Crystal, Space group, Method, Result
SnTiO₄, "I4₁md, #109", DFT (r2SCAN), "electronic permittivity 5.36; lowest optical vibration at Γ 79 cm⁻¹; highest vibration at Γ, with the longitudinal shift 779 cm⁻¹; mean frequency of the polar vibrations 95 cm⁻¹"
TiZr₃Pb₄O₁₂, "Pm, #6", r2SCANh, "electronic permittivity 5.32; lowest optical vibration at Γ 30 cm⁻¹; highest vibration at Γ, with the longitudinal shift 785 cm⁻¹"
TlZnAsO4, P21, DFT (r2SCAN), "electronic permittivity 3.54; lowest optical vibration at Γ 33 cm⁻¹; highest vibration at Γ, with the longitudinal shift 881 cm⁻¹; lowest polar vibration 33 cm⁻¹; static birefringence 0.76"